Calculated properties

| crystal | system | functional | remark | doping-induced conduction band edge shift ΔEc for the lowest split level (majority spin) [eV] | spectral weight of the lowest sublevel of the split conduction band edge (majority spin) [%] | 2nd-lowest majority-spin CBM sublevel shift (doped minus undoped) [eV] | w2 of the split conduction band minimum (majority spin) [%] | shift upon doping of the third-lowest split CB-edge level, spin-majority [eV] | percentage spectral weight of the third-lowest split CBM level, majority-spin channel [%] |
|---|---|---|---|---|---|---|---|---|---|
| vanadium-doped germanium (Fd-3m) with a substitutional dopant concentration of 6.8×10²⁰ cm⁻³ (1.56 at.%) | periodic array of neutral dopants, at the undoped r2SCAN lattice, no spin-orbit coupling, conduction band edge taken at L | TASK on r²SCAN geometries | not checked against measurements | -0.030 | 7 | 0.050 | 69 | 0.362 | 12 |